Simulation summary

According to r2SCAN+rVV10 and r2SCAN, monoclinic UO2(H2AsO4)2·H2O (space group C2/c) has an electron Fröhlich coupling constant of 41.1, a Fröhlich polaron coupling constant for holes of 10.8 and an average ħω_LO of 49 meV.
According to r2SCAN+rVV10 and r2SCAN, Ba2MgSb2 (space group Ibam) has an electron Fröhlich coupling constant of 1.10, an electron polaron stabilization energy of 19 meV, an e⁻ polaron eff. mass of 0.48 m₀, a Fröhlich polaron coupling constant for holes of 1.05, a polaron binding energy E_p (holes) of 18 meV and a m* (hole polaron) of 0.46 m₀.